Crystal & Case & Method & Remark & ¹⁷O QCC (C_Q) [MHz] & Asymmetry ηQ of the quadrupole coupling tensor \\
\hline
amorphous InGaZnO4 (cooled at 3 K/ps) & O atom (bonded to 1 In and 2 Ga; 3.15 Å from the defect) at interstitial H (charge +1; as a hydroxyl; nearest metals Zn at 2.4 Å, In at 2.6 Å, In at 2.7 Å, In at 2.8 Å and In at 2.8 Å) & r²SCAN & such values missed their lab check; a learned potential made the glass & 4.39 & 0.69 \\